Q: What does PBEsol on rescaled r²SCAN geometries give for a freestanding 0.71 nm (111) film of Au (space group Fm-3m, #225) (conduction along [10-1] at 300 K, 3 atomic planes thick) (remark: not checked against measurements)?
A: The ballistic electrical conductance per unit transverse length is 9.10 G₀/nm, the ballistic Landauer conductance per cross-sectional area G/A is 0.998 ×10¹⁵ S/m², the conductance per unit cross section relative to bulk in the ballistic limit is 1.09 and the conductivity relative to bulk at the same constant relaxation time is 1.06.